Q: What does PBE0-D3(BJ)//ωB97X-D3(BJ) give for the entrance-channel complex of the protolysis IrCl3(g) + (CH3)3CNH2(g) → Ir((CH3)3CNH)Cl2(g) + HCl(g) (triplet state) (remark: not checked against measurements; strong spin-orbit coupling is left out)?
A: The enthalpy change from the free reactants at 298 K is -190.9 kJ mol⁻¹.

Q: What does PBE0-D3(BJ)//ωB97X-D3(BJ) give for the gas-phase reaction In(OH)F2 + H2O → In(OH)2F + HF?
A: The enthalpy change of the reaction at 298 K is 20.9 kJ mol⁻¹.